Simulation summary

Task: estimate the DFT-HSE06 result for a Be(Si) center in 4H-SiC (P6_3mc, #186) (4H polytype, charge 0, spin 1, on the hexagonal site of Si, about Cs symmetry, nucleus: C with 3 Si at 1.87 Å and 1 Be at 2.07 Å, with the most spin, mean of 2 alike).
Answer: ¹³C hyperfine A-tensor eigenvalue closest to zero 6.05 MHz, principal ¹³C hyperfine coupling constant of intermediate magnitude 8.92 MHz, A(¹³C) principal value (largest in magnitude) 67.3 MHz and core contribution to A_iso(¹³C) -24.2 MHz